At the HSE06 on r²SCAN geometries level, a Ga atom (neighbours O at 1.80, 1.88 and 2.01 Å; H at 1.57 Å; nearest metal In at 3.18 Å; 1.57 Å from the defect) at an O vacancy holding one H (charge -1; as H on metal; the missing O was bonded to 1 In, 1 Ga and 2 Zn; nearest metals Ga at 1.8 Å, Zn at 2.1 Å, In at 2.4 Å, Zn at 2.7 Å and Ga at 3.2 Å) in a-InGaZnO (In:Ga:Zn = 3:2:1) (remark: such values missed their lab check; a learned potential made the glass; it may ionize in a larger cell; metals trap two of the electrons, and in HSE06 such forms are almost never as stable as charge +1; the sign means little, as η is near 1) shows a nuclear quadrupole coupling constant C_Q of ⁷¹Ga of -27.3 MHz and a quadrupolar asymmetry of 0.93.